Computed values

Calculations on GaSb (gallium antimonide) [F-43m] ((111)[11-2] shear at a constant hydrostatic pressure of 4 GPa, other stress components relaxed, stress and strain relative to the hydrostatic state) with RPBE (remark: not checked against measurements) yield an ideal shear strength τ_max (first peak of true stress vs. strain) of 3.03 GPa and an engineering shear strain γ at the ideal shear strength of 21 %.
With PBEsol, we obtain for BeTe [F-43m] (in shear on (111) along [1-10], other stresses relaxed) (remark: the same calculation in r2SCAN missed its lab check) an ideal shear strength τ_max (first peak of true stress vs. strain) of 7.03 GPa.
Calculations on BAs [F-43m] (in shear on (001) along [110], other stresses relaxed) with HSE06 on r²SCAN geometries (remark: the same calculation in r2SCAN missed its lab check) yield an ideal shear strength (estimated at the r2SCAN peak strain) of 31.8 GPa.
With PBEsol, we obtain for NiAl [Pm-3m] (in shear on (112) along [11-1], other stresses relaxed) (remark: the same calculation in r2SCAN missed its lab check; in r2SCAN an instability sets in before the peak) an ideal shear strength τ_max (first peak of true stress vs. strain) of 16.5 GPa.
Calculations on BaTiO3 [P4mm] (tetragonal perovskite structure, in shear on (010) along [101], other stresses relaxed) with r2SCAN (remark: this method missed its lab check; in r2SCAN the structure is unstable, or nearly so, even before it's strained; the structure may change to another form before the highest stress; the functionals may not fail in the same way; earlier instabilities weren't tested; the crystal gives way abruptly) yield an ideal shear strength τ_max (first peak of true stress vs. strain) of 12.3 GPa.
Calculations on GeTe [R3m] (polar rhombohedral, (10-11) plane sheared in the [-12-10] direction, all other stresses relaxed to zero) with PBEsol (remark: the same calculation in r2SCAN missed its lab check; the functionals may not fail in the same way; the crystal gives way abruptly) yield an ideal shear strength τ_max (first peak of true stress vs. strain) of 1.59 GPa.
With r2SCAN, we obtain for Ni2Al3 [P-3m1] (D513 structure, in shear on (10-11) along [-12-10], other stresses relaxed) (remark: this method missed its lab check; the indices depend on the axes' setting, which may be turned 180° about c from the usual one) an ideal shear strength τ_max (first peak of true stress vs. strain) of 17.8 GPa and a ratio of ideal shear strength to shear modulus of 0.184.
With RPBE, we obtain for NiSi2 (nickel silicide) [Fm-3m] (fluorite phase, (001)[100] shear deformation with the remaining strain components free to relax) (remark: the same calculation in r2SCAN missed its lab check) an ideal shear strength τ_max (first peak of true stress vs. strain) of 8.30 GPa.